V_Ga near the interface of pseudomorphic Al₀.₅Ga₀.₅N on GaN(0001), 4.2 Å deep in GaN from interface 2, the N-polar (000-1) face of GaN in contact with Al₀.₅Ga₀.₅N, 4-fold N coordinated | HSE06 hybrid DFT (remark: one site in one model; the defect moves or rebonds away from this site; this method missed its lab check) | isotropic N-14 hyperfine coupling of the atom with the most spin (charge state +4) 62.5 MHz
N_O substitutional defect near the SiO₂/GaN interface, polar-face model, 1.2 Å deep in a-SiO₂ on N-face GaN (000-1), interface 2, 2 Si neighbours | HSE06 hybrid DFT (remark: one site in one model; this method missed its lab check) | isotropic N-14 hyperfine coupling of the atom with the most spin (charge state 0) 38.0 MHz
O vacancy with added N near the interface of SiO₂ on the polar faces of Al₀.₂₅Ga₀.₇₅N, 1.0 Å into amorphous SiO₂ from interface 1 (metal-polar Al₀.₂₅Ga₀.₇₅N(0001)/SiO₂) | HSE06 hybrid DFT (remark: one site in one model; this method missed its lab check) | isotropic N-14 hyperfine coupling of the atom with the most spin (charge state 0) 25.7 MHz
an N dangling bond (backed by three Ga) with added OH near the interface of Si3N4 on the polar faces of GaN, 1.0 Å into the GaN from interface 2, the N face, (000-1), of GaN against Si3N4 | HSE06 hybrid DFT (remark: one site in one model; its depth differs with its charge; this method missed its lab check) | isotropic N-14 hyperfine coupling of the atom with the most spin (charge state +1) 31.0 MHz
an O vacancy with added N near the interface of amorphous ZrO2 on amorphous Al2O3, 0.1 Å into the amorphous Al2O3 from interface 1 | HSE06 hybrid DFT (remark: one site in one model; this method missed its lab check) | isotropic N-14 hyperfine coupling of the atom with the most spin (charge state 0) 26.0 MHz
an O vacancy with added N near the interface of orthorhombic HfO2(100) on amorphous SiO2, 0.7 Å into the orthorhombic HfO2 from interface 1 | HSE06 hybrid DFT (remark: one site in one model; this method missed its lab check) | isotropic N-14 hyperfine coupling of the atom with the most spin (charge state +2) 29.5 MHz
O vacancy with added NH near the a-Al₂O₃/a-InGaZnO₄ interface, at a depth of 0.2 Å in amorphous InGaZnO₄ from interface 1 | HSE06 hybrid DFT (remark: one site in one model; the passivant doesn't stay bonded at the defect; this method missed its lab check) | isotropic N-14 hyperfine coupling of the atom with the most spin (charge state +5) 46.0 MHz
an O vacancy with added N near the interface of Si4O5N2 on Si(001), 0.3 Å into the amorphous Si4O5N2 from interface 1 | HSE06 hybrid DFT (remark: one site in one model; this method missed its lab check) | isotropic N-14 hyperfine coupling of the atom with the most spin (charge state 0) 19.5 MHz